Computed values

r2SCAN+rVV10 predicts that the reaction N-H* + Sn(iPr)(NMe2)3 → N-Sn(iPr)(NMe2)2* + HNMe2 (first ligand exchange) on β-Si<sub>3</sub>N<sub>4</sub>(0001) terminated with 6.0 NH<sub>2</sub> and 6.0 NH groups per nm² (simulation cell of area 1.50 nm²) has a zero-point vibrational energy (ZPVE) correction to the barrier from the adsorbed state of -0.08 eV, a ΔZPE‡ relative to the separated reactants of -0.06 eV, a zero-point vibrational energy (ZPVE) correction to the adsorption energy prior to reaction of 0.02 eV and a vibrational zero-point energy of the separated products relative to the separated reactants of 0.01 eV. r2SCAN+rVV10 predicts that the reaction Ge-H* + ZnEt2 → Ge-ZnEt* + C2H6 (ligand exchange on a hydrogen-ended surface) on H-passivated Ge(111), one H per top Ge (surface supercell of 1.25 nm²) has a ZPE contribution to the surface reaction barrier E<sub>a</sub>, referenced to the adsorbed reactant of -0.02 eV, a zero-point correction to E<sub>TS</sub>, with the separated reactants as the zero of energy of -0.01 eV, a ZPE contribution to the adsorption energy of the precursor state before reaction of 0.01 eV and a zero-point vibrational contribution to the energy of reaction, from isolated reactants to isolated products of 0.11 eV. r2SCAN+rVV10 gives the etch step *PH2 + *PH → *P + PH3(g) (PH3 forming from PH2 and a neighbouring PH; once the site has reacted with 3 HBr) on bare InP(110) (1.47 nm² cell) (remark: the initial surface may have a lower form; the reference surface relaxed to a lower form; the saddle covers only a later part of the step) a ZPE(TS) − ZPE(IS) of -0.10 eV. r2SCAN+rVV10 predicts that the reaction CH3* + H* → CH4(g) (recombinative desorption) at two bonded surface atoms (Ga-CH3 and N-H) on clean GaN(10-10) but for one Mg atom in the closest like top site not directly bonded to the site (surface supercell of 1.32 nm²) has an E<sub>ZPE</sub>(TS) − E<sub>ZPE</sub>(initial state) of -0.15 eV and a zero-point vibrational contribution to the energy of reaction to the separated products of -0.07 eV. r2SCAN+rVV10 gives the ligand transfer F* + TiCl4 → Cl* + TiFCl3, which hands Cl to a top Al atom (originally bonded to 3 O and 3 F; already with 2 Cl in place of as many F) on fluorinated α-Al<sub>2</sub>O<sub>3</sub>(0001), θ(F) = 15.3 nm⁻² (cell area 1.37 nm²) (remark: the saddle may be that of another motion) a zero-point energy contribution to the activation energy from the adsorbed state of -0.03 eV and a ZPE(TS) − ZPE(separated reactants) of -0.02 eV. r2SCAN+rVV10 gives the reaction O-H* + Ti(NMe2)4 → O-Ti(NMe2)3* + HNMe2 (first ligand exchange) on hydroxylated bixbyite Y2O3(111), with 3.1 bridging OH per nm² (1.94 nm² cell) (remark: other bonds change too) a ZPE contribution to the surface reaction barrier E<sub>a</sub>, referenced to the adsorbed reactant of -0.08 eV and a ZPE contribution to the adsorption energy of the precursor state before reaction of 0.00 eV. r2SCAN+rVV10 gives the reaction Sb(CH3)3(g) → Sb(CH3)2* + CH3* (dissociative adsorption; Sb(CH3)2 goes to the As atom and CH3 to the Ga atom) at two top atoms that face each other across a trough (bare Ga and bare As) on adsorbate-free GaAs(110) (surface supercell of 1.35 nm²) a ZPE contribution to the surface reaction barrier E<sub>a</sub>, referenced to the adsorbed reactant of -0.03 eV, a zero-point correction to E<sub>TS</sub>, with the separated reactants as the zero of energy of -0.01 eV, a ZPE contribution to the adsorption energy of the precursor state before reaction of 0.02 eV and a zero-point vibrational contribution to the energy of reaction, with the separated reactants as the zero of energy and the product as the final state of -0.01 eV. r2SCAN+rVV10 predicts that the ligand transfer F* + SiF2Cl2 → Cl* + SiF3Cl, which hands Cl to a top Hf atom (originally bonded to 5 F and 3 O) on fluorinated m-HfO<sub>2</sub>(-111) with 18.3 F/nm² (cell area 1.31 nm²) (remark: the starting site has a lower form; the surface is metastable, as it has a lower form) has a zero-point energy contribution to the activation energy from the adsorbed state of 0.00 eV, a ZPE(TS) − ZPE(separated reactants) of 0.02 eV and a zero-point energy contribution to the adsorption energy prior to reaction of 0.02 eV. r2SCAN+rVV10 gives the reaction O-GaCl2* + H2O → O-GaCl(OH)* + HCl (co-reactant's ligand exchange; following O-H* + GaCl3 → O-GaCl2* + HCl; the grafted Ga is bonded to one O and one OH of the surface) on SiO<sub>2</sub>(101) (α-cristobalite, 4.9 single silanols/nm²) (simulation cell of area 1.63 nm²) a zero-point vibrational energy (ZPVE) correction to the barrier from the adsorbed state of -0.02 eV, a ΔZPE‡ relative to the separated reactants of 0.06 eV, a zero-point vibrational energy (ZPVE) correction to the adsorption energy prior to reaction of 0.08 eV and a vibrational zero-point energy of the separated products relative to the separated reactants of -0.06 eV. r2SCAN+rVV10 gives the reaction C2H5* → H* + C2H4(g) (β-hydride elimination; the group's β H atom goes to a surface P atom that is bonded to its site) at two bonded surface atoms (Ga-C2H5 and bare P) on otherwise clean GaP(110) surface (surface supercell of 1.25 nm²) an E<sub>ZPE</sub>(TS) − E<sub>ZPE</sub>(initial state) of -0.18 eV and a zero-point vibrational contribution to the energy of reaction to the separated products of -0.15 eV. r2SCAN+rVV10 gives the ligand transfer F* + SiI4 → I* + SiFI3, which hands I to a top Hf atom (originally bonded to 6 F) on HfF<sub>4</sub>(100) (cell area 1.52 nm²) a zero-point energy contribution to the activation energy from the adsorbed state of 0.00 eV, a ZPE(TS) − ZPE(separated reactants) of 0.01 eV and a zero-point energy contribution to the adsorption energy prior to reaction of 0.02 eV. r2SCAN+rVV10 predicts that the reaction SiH2Cl2(g) → SiHCl2* + H* (dissociative adsorption; SiHCl2 goes to the Sn atom and H to the Ge atom) at the two atoms of one dimer (bare Ge and bare Sn) on hydrogen-passivated (2×1) reconstruction of the germanium (001) surface, outside the reaction site (surface supercell of 2.56 nm²) (remark: the saddle may be that of another motion) has a ΔZPE of the activation barrier (from an intermediate) of -0.08 eV and a zero-point correction to E<sub>TS</sub>, with the separated reactants as the zero of energy of -0.05 eV. r2SCAN+rVV10 predicts that the reaction Ti(NMe2)3* → Ti(NMe2)2* + NMe2* (further dissociation; following Ti(NMe2)4 → Ti(NMe2)3* + NMe2*; the grafted Ti is bonded to four Mo of the surface) on bare Mo(110) (1.12 nm² cell) has an E<sub>ZPE</sub>(TS) − E<sub>ZPE</sub>(initial state) of -0.04 eV and a zero-point energy correction to the reaction energy of -0.02 eV. r2SCAN+rVV10 predicts that the etch step *TiCl2 + HCl(g) → *TiCl2-Cl + H (on 1 O) (HCl splitting its H-Cl bond; once the site has reacted with 2 HCl) on bare anatase TiO<sub>2</sub> (001) slab (cell area 1.28 nm²) (remark: the reference surface relaxed to a lower form; the surface is metastable, as it has a lower form) has a zero-point energy contribution to the activation energy from the adsorbed state of -0.04 eV, a ZPE(TS) − ZPE(separated reactants) of 0.00 eV, a zero-point energy contribution to the adsorption energy prior to reaction of 0.04 eV and a difference in zero-point vibrational energy between the product and the separated reactants of 0.13 eV. r2SCAN+rVV10 predicts that the reaction SiHCl2* → SiCl2* + H* (decomposition of an adsorbed fragment; the group's H moves to a surface Ge atom that is two bonds from its site) at the two atoms of one dimer (Ge-SiHCl2 and Ge-H) on otherwise clean Si(001)-(2×1) with all first-layer atoms being Ge (surface supercell of 2.36 nm²) (remark: a bare dimer is flat rather than buckled in some state; its electronic state is in doubt; the reference surface relaxed to a lower form) has an E<sub>ZPE</sub>(TS) − E<sub>ZPE</sub>(initial state) of -0.10 eV. r2SCAN+rVV10 predicts that the etch step *MgBr + HBr(g) → *MgBr-Br + H (on 1 O) (HBr splitting its H-Br bond; once the site has reacted with 1 HBr) on bare (100) surface of MgO (in-plane cell area of 1.41 nm²) (remark: the molecule first splits at other atoms) has a zero-point contribution to the activation barrier measured from the adsorbed reactant of -0.01 eV and a ZPE correction to E<sub>TS</sub> (referenced to the separated reactants) of 0.01 eV. r2SCAN+rVV10 predicts that the reaction AsH3(g) + CH3* → AsH2* + CH4(g) (exchange with a surface group; the molecule's H atom bonds to the surface group's C atom, and the rest of the molecule stays on the surface) at a surface In atom on otherwise clean InSb(110) surface (H* on an Sb next to the site, 1.80 nm² cell) has a ZPE contribution to the surface reaction barrier E<sub>a</sub>, referenced to the adsorbed reactant of -0.07 eV, a zero-point correction to E<sub>TS</sub>, with the separated reactants as the zero of energy of -0.02 eV, a ZPE contribution to the adsorption energy of the precursor state before reaction of 0.05 eV and a zero-point vibrational contribution to the energy of reaction, from isolated reactants to isolated products of 0.08 eV. r2SCAN+rVV10 predicts that the reaction O-H* + ZrCp(NMe2)3 → O-Zr(C5H5)(NMe2)2* + HNMe2 (first ligand exchange) on amorphous InGaZnO<sub>4</sub> surface with 6.9 OH groups per square nanometer (simulation cell of area 1.16 nm²) (remark: one patch of a glass that a learned potential made) has a zero-point vibrational energy (ZPVE) correction to the barrier from the adsorbed state of -0.09 eV, a ΔZPE‡ relative to the separated reactants of -0.08 eV, a zero-point vibrational energy (ZPVE) correction to the adsorption energy prior to reaction of 0.01 eV and a vibrational zero-point energy of the separated products relative to the separated reactants of 0.01 eV. r2SCAN+rVV10 predicts that the reaction S-H* + WF6 → S-WF5* + HF (first ligand exchange) on zinc-blende ZnS(110) with 1 ML of H<sub>2</sub>S (one per surface Zn), one third dissociated to SH + H (surface supercell of 1.22 nm²) (remark: the reference surface relaxed to a lower form) has a ZPE contribution to the surface reaction barrier E<sub>a</sub>, referenced to the adsorbed reactant of -0.07 eV, a zero-point correction to E<sub>TS</sub>, with the separated reactants as the zero of energy of -0.02 eV, a ZPE contribution to the adsorption energy of the precursor state before reaction of 0.05 eV and a zero-point vibrational contribution to the energy of reaction, from isolated reactants to isolated products of -0.02 eV. r2SCAN+rVV10 gives the etch step *Ni + *F → NiF(g) (the Ni is an adatom, and takes F from the terrace) on Ni(111) with 1.2 F/nm² on the terrace (cell area 0.83 nm²) a ZPE(TS) − ZPE(IS) of -0.02 eV. r2SCAN+rVV10 predicts that the etch step (*Si)2SiBr2 + HBr(g) → (*Si)SiBr3 + *SiH (HBr breaking the Si-Si back bond; once the site has reacted with 1 HBr) on slab of Si(111) whose top-layer atoms are each capped with one H (in-plane cell area of 1.15 nm²) (remark: other bonds change too) has a zero-point contribution to the activation barrier measured from the adsorbed reactant of -0.07 eV, a ZPE correction to E<sub>TS</sub> (referenced to the separated reactants) of -0.04 eV and a zero-point energy difference, product minus isolated reactants of 0.02 eV. r2SCAN+rVV10 gives the etch step *In + *AsH2 + HF(g) → *In-F + AsH3(g) (HF turning AsH2 into AsH3; once the site has reacted with 2 HF) on bare (110) surface of InAs (in-plane cell area of 1.57 nm²) (remark: the saddle covers only a later part of the step) a zero-point contribution to the activation barrier measured from the adsorbed reactant of -0.14 eV and a ZPE correction to E<sub>TS</sub> (referenced to the separated reactants) of -0.05 eV. r2SCAN+rVV10 predicts that the reaction PH3(g) → PH2* + H* (dissociative adsorption) at two neighbouring top atoms (bare Si and bare Si) on 4H-SiC (0001) surface with the remaining sites H-covered (surface supercell of 0.98 nm²) has a ZPE contribution to the surface reaction barrier E<sub>a</sub>, referenced to the adsorbed reactant of -0.04 eV. r2SCAN+rVV10 predicts that the reaction C2H5* + H* → C2H6(g) (recombinative desorption) at two neighbouring top atoms (N-C2H5 and N-H) on (000-1) surface of InN, hydrogen-terminated away from the reaction site (3/4 ML H, 1.30 nm² supercell) (remark: its electronic state is in doubt) has an E<sub>ZPE</sub>(TS) − E<sub>ZPE</sub>(initial state) of -0.28 eV. r2SCAN+rVV10 predicts that the reaction O-InMe(dmp)* + H2O → O-In(OH)(dmp)* + CH4 (co-reactant's ligand exchange; following O-H* + InMe2(dmp) → O-InMe(dmp)* + CH4; the grafted In is bonded to two OH of the surface; dmp = 3-dimethylaminopropyl) on hydroxylated rutile SnO<sub>2</sub>(110) with 4.7 terminal and 4.7 bridging OH groups per nm² (surface supercell of 1.29 nm²) (remark: sensitive to the slab's thickness) has a ZPE contribution to the surface reaction barrier E<sub>a</sub>, referenced to the adsorbed reactant of -0.16 eV, a zero-point correction to E<sub>TS</sub>, with the separated reactants as the zero of energy of -0.05 eV, a ZPE contribution to the adsorption energy of the precursor state before reaction of 0.11 eV and a zero-point vibrational contribution to the energy of reaction, from isolated reactants to isolated products of 0.05 eV. r2SCAN+rVV10 predicts that the reaction O-Sn(iPr)(NMe2)2* + H2O → O-Sn(iPr)(NMe2)(OH)* + HNMe2 (co-reactant's ligand exchange; following O-H* + Sn(iPr)(NMe2)3 → O-Sn(iPr)(NMe2)2* + HNMe2; the grafted Sn is bonded to one O and one OH of the surface) on hydroxylated wurtzite ZnO(0001), with 5.6 bridging OH per nm² (1.08 nm² cell) (remark: the polar slab has an unscreened field) has a ZPE contribution to the surface reaction barrier E<sub>a</sub>, referenced to the adsorbed reactant of -0.11 eV, a zero-point correction to E<sub>TS</sub>, with the separated reactants as the zero of energy of 0.02 eV, a ZPE contribution to the adsorption energy of the precursor state before reaction of 0.13 eV and a zero-point vibrational contribution to the energy of reaction, from isolated reactants to isolated products of 0.12 eV. r2SCAN+rVV10 gives the reaction N2H4 → NH2* + NH2* (dissociative adsorption) on uncovered Nb(110) surface (surface supercell of 1.23 nm²) a ZPE contribution to the surface reaction barrier E<sub>a</sub>, referenced to the adsorbed reactant of -0.15 eV, a zero-point correction to E<sub>TS</sub>, with the separated reactants as the zero of energy of -0.09 eV, a ZPE contribution to the adsorption energy of the precursor state before reaction of 0.06 eV and a zero-point vibrational contribution to the energy of reaction, with the separated reactants as the zero of energy and the product as the final state of -0.16 eV. r2SCAN+rVV10 predicts that the reaction O-Sn(tBu)(NMe2)2* + H2O → O-Sn(tBu)(NMe2)(OH)* + HNMe2 (co-reactant's ligand exchange; following O-H* + Sn(tBu)(NMe2)3 → O-Sn(tBu)(NMe2)2* + HNMe2; the grafted Sn is bonded to one O and one OH of the surface) on hydroxylated β-Ga<sub>2</sub>O<sub>3</sub>(010) with 5.8 terminal and 5.8 bridging OH/nm² (surface supercell of 1.37 nm²) has a ZPE contribution to the surface reaction barrier E<sub>a</sub>, referenced to the adsorbed reactant of -0.21 eV, a zero-point correction to E<sub>TS</sub>, with the separated reactants as the zero of energy of -0.09 eV, a ZPE contribution to the adsorption energy of the precursor state before reaction of 0.12 eV and a zero-point vibrational contribution to the energy of reaction, from isolated reactants to isolated products of 0.01 eV. r2SCAN+rVV10 predicts that the etch step (*O)2Si(OH)2 + H2O(g) → (*O)Si(OH)3 + *OH (H2O breaking the Si-O back bond; once the site has reacted with 1 H2O) on amorphous Si<sub>2</sub>N<sub>2</sub>O surface with 1.7 NH<sub>2</sub>/nm², 3.4 OH/nm² and 3.4 NH/nm² (initial coordination shell of the reacting Si: 4 O at 1.60, 1.63, 1.63 and 1.63 Å, scissile bond 1.60 Å, supercell area 1.18 nm²) (remark: one patch of a glass that a learned potential made; one site of one small amorphous model; the surface is metastable, as it has a lower form) has a zero-point contribution to the activation barrier measured from the adsorbed reactant of -0.10 eV, a ZPE correction to E<sub>TS</sub> (referenced to the separated reactants) of 0.02 eV and a zero-point contribution to the adsorption energy of the reactant of 0.12 eV. r2SCAN+rVV10 gives the reaction O-In(NMe2)2* + H2O → O-In(NMe2)(OH)* + HNMe2 (co-reactant's ligand exchange; following O-H* + In(NMe2)3 → O-In(NMe2)2* + HNMe2; the grafted In is bonded to two O of the surface) on hydroxylated cubic bixbyite In<sub>2</sub>O<sub>3</sub>(111) with 3.4 bridging OH groups per nm² (surface supercell of 1.78 nm²) a ZPE contribution to the surface reaction barrier E<sub>a</sub>, referenced to the adsorbed reactant of 0.04 eV, a zero-point correction to E<sub>TS</sub>, with the separated reactants as the zero of energy of 0.13 eV, a ZPE contribution to the adsorption energy of the precursor state before reaction of 0.10 eV and a zero-point vibrational contribution to the energy of reaction, from isolated reactants to isolated products of 0.12 eV. r2SCAN+rVV10 gives the reaction GeH4(g) → GeH3* + H* (dissociative adsorption; GeH3 goes to the B atom and H to the Ge atom) at the two atoms of one dimer (bare Ge and bare B) on clean germanium (001) surface with a 2×1 reconstruction (surface supercell of 2.56 nm²) (remark: the saddle may be that of another motion) a ZPE contribution to the surface reaction barrier E<sub>a</sub>, referenced to the adsorbed reactant of -0.02 eV and a zero-point correction to E<sub>TS</sub>, with the separated reactants as the zero of energy of -0.01 eV. r2SCAN+rVV10 gives the ligand transfer F* + SiHCl(CH3)2 → Cl* + SiHF(CH3)2, which hands Cl to a top Al atom (originally bonded to 5 F) on α-AlF3(11-20) (1.39 nm² cell) a zero-point energy contribution to the activation energy from the adsorbed state of -0.01 eV, a ZPE(TS) − ZPE(separated reactants) of 0.03 eV and a zero-point energy contribution to the adsorption energy prior to reaction of 0.04 eV.